The reaction N-H* + RuCp2 → N-Ru(C5H5)* + CpH (RuCp2 = bis(cyclopentadienyl)ruthenium) on α-cristobalite SiO2(101) with 4.9 NH2 per nm² (1.63 nm² cell) was studied in r2SCAN+rVV10 (remark: the slab has a lower form; the surface is metastable, as it has a lower form), where its Bader charge of the reacting N atom at the transition state equals -1.60 e, its Bader charge of the reacting H atom at the transition state equals 0.31 e and its Bader charge of the reacting Ru atom at the transition state equals 0.81 e.

Within transition-state theory on rev-vdW-DF2//r2SCAN+rVV10, the reaction Mo(NtBu)2(NMe2)* + H2 → MoH(NtBu)(NHtBu)(NMe2)* on amorphous MoO3 with 4.1 OH per nm² (a model of molybdenum's native oxide), carrying the product of O-H* + Mo(NtBu)2(NMe2)2 → O-Mo(NtBu)2(NMe2)* + HNMe2 (surface cell area 1.46 nm², p = 10 Pa) (remark: not checked against measurements; from a constrained structure, not a true saddle; one patch of a glass that a learned potential made; with estimated vibrations) is found to have a log10 of the rate constant from the adsorbed state in s⁻¹ at 250 °C of 0.0.

The reaction [C6H6N]* + SiH3(NSi2H6) → NSi2H6* + [C6H6N]SiH3* at a full inhibitor layer of aniline (bound by aniline → C6H6N* + ½ H2; 4.5 per nm²), less one molecule per cell, on TiN (100), bare (surface cell area 1.78 nm², p = 10 Pa) was studied in transition-state theory on rev-vdW-DF2//r2SCAN+rVV10 (remark: not checked against measurements; an unconfirmed saddle; the product can fall back, so it assumes a further step that takes 1 s; with estimated vibrations), where its log10 of the net rate per site in s⁻¹ at 150 °C, ignoring competing reactions equals -16.9, its log10 of the net rate per site in s⁻¹ at 250 °C, ignoring competing reactions equals -16.7 and its log10 of the net rate per site in s⁻¹ at 350 °C, ignoring competing reactions equals -16.6.

The reaction [C4H9O3P]H* + HfCl4 → [C4H9O3P]HfCl3* + HCl at a full inhibitor layer of butylphosphonic acid (bound by BuPO3H2 + OH* → PC4H10O3* + H2O; 1.4 per nm²) on amorphous WO3 with 4.1 × 10¹⁴ OH/cm² (model of W native oxide) (surface cell area 1.46 nm², p = 10 Pa) was studied in transition-state theory on rev-vdW-DF2//r2SCAN+rVV10 (remark: not checked against measurements; an unconfirmed saddle; one patch of a glass that a learned potential made; with estimated vibrations), where its log10 of the net rate per site in s⁻¹ at 150 °C, ignoring competing reactions equals 4.1, its log10 of the net rate per site in s⁻¹ at 250 °C, ignoring competing reactions equals 4.0 and its log10 of the net rate per site in s⁻¹ at 350 °C, ignoring competing reactions equals 3.7.

Within transition-state theory on rev-vdW-DF2//r2SCAN+rVV10, HfCl4 adsorbed on a full inhibitor layer of (3-aminopropyl)triethoxysilane (bound by APTES → SiC9H22NO3* + H*; 1.7 per nm²) on amorphous Si3N4 with 4.3 NH2 and 4.3 NH per nm² (1.16 nm² cell, gas at 10 Pa) (remark: not checked against measurements; one patch of a glass that a learned potential made; the reference layer relaxed to a lower form; the slab has a lower form; with estimated vibrations) is found to have a log10 of the equilibrium site occupancy (fraction of sites) by the intact molecule at 250 °C, neglecting reactions of 0.0.

Within r2SCAN+rVV10, the reaction RuH(PhEt)* + H2 → RuH(H2)* + PhEt on Si(100)-(2×1), with one H on each dimer atom, carrying the product of Ru(PhEt)(Et-chd) → Ru(PhEt)* + Et-chd (1.18 nm² cell) (remark: not checked against measurements; a lower path may exist; the precursor's own reaction is doubtful; the products lie above the transition state) is found to have a barrier height measured from the adsorbed state of 1.28 eV and a transition-state energy referenced to the reactants at infinite separation of 1.20 eV.

Within r2SCAN+rVV10, the reaction HfCp2Me2 → C12H15Hf* + H* (by C-H scission; HfCp2Me2 = bis(cyclopentadienyl)dimethylhafnium) at a full inhibitor layer of acetic acid (bound by AcOH → C2H3O2* + ½ H2; 7.6 per nm²), less one molecule per cell, on clean ruthenium (0001) surface (1.57 nm² of surface per supercell) (remark: not checked against measurements; a product has no bond to the surface, and might desorb; includes a rearrangement of the surface; other bonds change too; the inhibitors move aside, over an unknown barrier) is found to have an energy of the adsorbed products relative to the separated reactants of 0.28 eV.

Within r2SCAN+rVV10, the reaction O-H* + MoO2Cl2 → O-MoO2Cl* + HCl at a full inhibitor layer of trimethoxy(phenyl)silane (bound by SiPh(OMe)3 + H* → SiC8H11O2* + CH4O; 1.8 per nm²), less one molecule per cell, on a-Al2O3 with a surface OH coverage of 7.2 per nm² (1.11 nm² of surface per supercell) (remark: one patch of a glass that a learned potential made; the slab has a lower form) is found to have a reacting H···Cl separation at the transition state of 1.52 angstrom, a reacting Mo···O separation at the transition state of 1.93 angstrom, a reacting O···H separation at the transition state of 1.24 angstrom and a reacting Mo···Cl separation at the transition state of 3.01 angstrom.

The reaction Ru(acac)3 → C15H20O6Ru* + H* (by C-H scission; Ru(acac)3 = tris(acetylacetonato)ruthenium) on clean cobalt (0001) surface (1.47 nm² of surface per supercell) was studied in r2SCAN+rVV10 (remark: this method missed its lab check on barriers; a higher saddle may lie on the way; crowded by its periodic images; the adsorbed molecule has a nearly broken bond), where its barrier height measured from the adsorbed state equals 1.12 eV.

Within r2SCAN+rVV10, an inhibitor layer of FC6H4NH2 (bound by FC6H4NH2 + OH* → C6H5NF* + H2O) on amorphous HfO2 with 6.7 OH per nm² (1.19 nm² cell, 0.8 molecules per nm²) (remark: one patch of a glass that a learned potential made) is found to have a mean d(N-Hf) of the bonds to the surface of 2.11 angstrom, a mean net Bader charge of the largest adsorbed fragment per molecule of -0.66 e and a difference in cell dipole moment, inhibited minus uninhibited surface (positive if its positive end points outward) of -0.19 e Å.

The reaction [C4H11O3Si]H* + Hf(NMe2)4 → [C4H11O3Si]Hf(NMe2)3* + HNMe2 (Hf(NMe2)4 = tetrakis(dimethylamido)hafnium) at a full inhibitor layer of butyltrihydroxysilane (bound by Si(nBu)(OH)3 → SiC4H11O3* + ½ H2; 5.4 per nm²) on bare W(110) (1.48 nm² cell, gas at 10 Pa) was studied in transition-state theory on r2SCAN+rVV10 (remark: not checked against measurements; from a constrained structure, not a true saddle; with estimated vibrations), where its Arrhenius activation energy referenced to the adsorbed state at 250 °C equals 3.66 eV, its log₁₀ of the Arrhenius prefactor for the surface reaction starting from the adsorbed state, in s⁻¹, at 250 °C equals 8.5, its log10 of the rate constant from the adsorbed state in s⁻¹ at 250 °C equals -26.7 and its base-10 logarithm of the reactive sticking coefficient, 250 °C equals -41.3.

The reaction MoOCl4 → MoOCl3* + Cl* (opening one of the surface's Si-Ge bonds) on dimerized (100) face of Si0.5Ge0.5 (2×1 reconstruction, every dimer atom singly H-terminated) (surface cell area 1.22 nm², p = 10 Pa) was studied in transition-state theory on optB88-vdW//r2SCAN+rVV10 (remark: r2SCAN+rVV10 missed its lab check on sticking probabilities; a lower path may exist; a spin crossing wasn't calculated; a structure isn't fully relaxed; an electron probably moves on adsorption; its electronic state is in doubt; one random arrangement of the alloy; other bonds change too; with estimated vibrations), where its log10 of the rate constant from the adsorbed state in s⁻¹ at 250 °C equals 3.5.